Simulation summary

1. ordered Sn0.5Ge0.5O2 in No. 65, biaxially strained by +2.4% in the (100) plane, cell otherwise fixed: sX-LDA computed band gap 2.24 eV
2. TiMoRuIr5 in No. 25: mBEEF density of states within about 0.2 eV of the Fermi level 0.521 states/eV per atom
3. Ca2LuNi7P3 in No. 119: r²SCAN formation energy -0.72 eV per atom
4. VS3 in No. 2, under +1.5% shear between [100] and [010]: HSE06+D3(BJ) largest spin moment on one atom 1.179 μB, energy relative to the unstrained cell 0.452 meV/atom, shear stress 0.567 GPa
5. Hf2ZrMoSe8 in No. 12: rev-vdW-DF2 density 6.730 g/cm³, mean distance to the nearest neighbour 2.625 Å, lattice constant a 12.59 Å, lattice constant b 7.252 Å, lattice constant c 7.614 Å, β of the conventional cell 123.4 °
6. Hf4Pd4BiSb3 in No. 42, lattice parameters set to Hf4Ni4BiSb3 values: r²SCAN+D3(BJ) density of states within about 0.4 eV of the Fermi level 0.615 states/eV per atom
7. Ru2RhNi2Al5 in No. 166: PBEsol computed band gap 0.00 eV
8. Mg2Y6N in No. 225, (001)-plane biaxial strain: -0.8%: TASK density of states within about 0.2 eV of the Fermi level 0.538 states/eV per atom
9. CuTaVO6 in No. 2, P-1 ordering, 33% unlike pairs: PBEsol (remark: not the ground state) largest spin moment on one atom 0.569 μB, energy relative to the P1 order -10.19 meV/atom
10. MnFe4Ni3 in No. 25: PBEsol (remark: doubtful) volume 10.6 Å³ per atom
11. MnIrCoAl in No. 131: r²SCAN net magnetic moment 1.02 μB per atom
12. ordered MgW0.5Mo0.5 in No. 99: PBEsol density of states within about 0.2 eV of the Fermi level 0.720 states/eV per atom, mean Fermi velocity 3.501 10⁵ m/s
13. PdCo2RhO6 in No. 146, R3 ordering, 100% unlike pairs: PBEsol net magnetic moment 0.10 μB per atom
14. InGaNSb in No. 156, under 3 GPa pressure: optB88-vdW density of states within about 0.2 eV of the Fermi level 0.262 states/eV per atom
15. CCl3F3Ge in C2/m: LDA computed band gap 4.62 eV
16. Sr2P2O2Se3 in No. 12: PBEsol formation energy -1.51 eV per atom
17. nickel monosilicide (NiSi) in No. 59, under +3.38% shear between [001] and [010]: HSE06 computed band gap 0.00 eV [observed: unstrained NiSi (Pnma): band gap 0 eV (metallic, no gap)]
18. ZrFeC2 in No. 129: r²SCAN lowest optical phonon at the zone centre (negative if imaginary) 117.3 cm⁻¹
19. ZrNi4Sb in No. 216, (001)-plane biaxial strain: +2.4%: HSE06 density of states within about 0.2 eV of the Fermi level 0.137 states/eV per atom, spin polarisation near the Fermi level -8.82 %, largest spin moment on one atom 0.476 μB
20. Cu2GeS2Te in No. 44: PET-OMAD-S (machine-learned potential) formation energy -0.25 eV per atom
21. Ca2HfBiO6 in R3, +2% uniaxial strain along [1-100]: r²SCAN volume 14.1 Å³ per atom
22. C3H3N7O3 in P-1, -0.8% biaxial strain in the (100) plane: HSE06+D3 longest distance from H to its first shell of neighbours 1.090 Å, strain normal to the (100) plane 0.398 %
23. antiperovskite Sc3InN in No. 221, under uniaxial strain of +1% in the [001] direction: r²SCAN reflectance at 589 nm 45.01 %, refractive index at 589 nm 3.402, extinction coefficient at 589 nm 2.317, refractive index at 193 nm 1.160, extinction coefficient at 193 nm 2.051
24. C10H10Cl4N2Pt in No. 12, under 1.5 GPa pressure: rVV10 (remark: without LO-TO splitting) highest zone-center phonon frequency 3164 cm⁻¹